Computed values

[DFT-LDA] scandium aluminate (ScAlO3) (R32, No. 155), Sc_{Al}^0 center, 40-site supercell, all Δμ = 0 relative to the elemental phases (remark: doubtful: it includes the strain energy of another functional's geometry): formation energy = -1.58 eV
[PET-OMAD-S (machine-learned potential)] hexagonal Laves phase Be2Mo, Va_{Mo}^0 center, 36-atom supercell, Be-rich conditions: formation energy = 2.84 eV